compound	symmetry	case	functional	remark	quadrupole coupling eQVzz/h of ¹⁷O [MHz]	field-gradient asymmetry η
monoclinic hafnia	P2_1/c	Hf vacancy next to a S-for-O substitution (V_Hf–S_O), charge -1, spin 1/2, on the O site with 3 Hf at a mean 2.08 Å, about C1 symmetry, nucleus: O with 3 Hf at 2.03 to 2.18 Å, 5.01 Å from the atom with the most spin	HSE06 hybrid DFT	this charge is never the stable one; the sign means little, as η is near 1	0.84	0.90